Crystal & Symmetry & Case & Theory & Result \\
\hline
Mn₂V₂Cr₃Ru & #47 & - & PBEsol+DMFT & largest lasting moment of a d shell in the paramagnet 1.845 μB; largest instantaneous moment of a d shell 2.613 μB \\
Heusler MnCo₂Si & - & - & PBEsol+DMFT & largest lasting moment of a d shell in the paramagnet 3.272 μB; largest instantaneous moment of a d shell 3.478 μB \\
MoCuAl₂ & #123 & neutral Mo vacancy (VMo), 32-atom cell & PBEsol+DMFT & largest lasting moment of a d shell in the paramagnet 0.431 μB; largest instantaneous moment of a d shell 1.745 μB \\
Ni₄Al & #74 & - & PBEsol+DMFT & largest lasting moment of a d shell in the paramagnet 0.166 μB; largest instantaneous moment of a d shell 1.011 μB; mass enhancement of the quasiparticles 1.735 \\
Ti2Pd2GaBi & I-42d & - & PBEsol+DMFT & largest lasting moment of a d shell in the paramagnet 0.023 μB; largest instantaneous moment of a d shell 1.637 μB \\
MnFe₂PtNi₂ & #6 & - & PBEsol+DMFT & largest lasting moment of a d shell in the paramagnet 3.432 μB; largest instantaneous moment of a d shell 3.615 μB \\
Ti₂Co₃Ni & #166 & - & PBEsol+DMFT & largest lasting moment of a d shell in the paramagnet 0.252 μB; largest instantaneous moment of a d shell 1.638 μB \\
CaFe₆Ge₆ & #191 & Fe-site Pt (PtFe), 1 in 18 & PBEsol+DMFT & largest lasting moment of a d shell in the paramagnet 1.260 μB; largest instantaneous moment of a d shell 2.025 μB \\
Y2Pd2Pt4Si & C2/m & - & PBEsol+DMFT & largest lasting moment of a d shell in the paramagnet 0.014 μB; largest instantaneous moment of a d shell 0.725 μB; mass enhancement of the quasiparticles 1.004 \\
CrCo₂Ge & #225 & - & PBEsol+DMFT & largest lasting moment of a d shell in the paramagnet 2.845 μB; largest instantaneous moment of a d shell 3.226 μB \\
PdAuSn & I4mm & (110) surface, 10.0 Å film & PBEsol+DMFT & largest lasting moment of a d shell in the paramagnet 0.013 μB; largest instantaneous moment of a d shell 0.641 μB; mass enhancement of the quasiparticles 1.005 \\
Lu₂MoWN₆ & #146 & - & PBEsol+DMFT & largest lasting moment of a d shell in the paramagnet 0.000 μB; largest instantaneous moment of a d shell 1.642 μB \\
Ti₇V₃Si₆ & #189 & - & PBEsol+DMFT & largest lasting moment of a d shell in the paramagnet 0.706 μB; largest instantaneous moment of a d shell 2.026 μB \\
Mn₂AlSi & #123 & Si-site As (AsSi), 1 in 8 & PBEsol+DMFT & largest lasting moment of a d shell in the paramagnet 0.966 μB; largest instantaneous moment of a d shell 2.100 μB \\
CaCuO₂ & #123 & Cu-site Cd (CdCu), 25% Cd & PBEsol+DMFT & largest lasting moment of a d shell in the paramagnet 0.339 μB; largest instantaneous moment of a d shell 0.893 μB \\
CoNi₂Zn & #166 & - & PBEsol+DMFT & largest lasting moment of a d shell in the paramagnet 0.946 μB; largest instantaneous moment of a d shell 1.651 μB; mass enhancement of the quasiparticles 2.220 \\